[PET-OMAD-S (machine-learned potential)] niobium phosphide (NbP) (space group No. 194), starting prototype: wurtzite: energy per atom referenced to the I41md structure = 502.4 meV atom⁻¹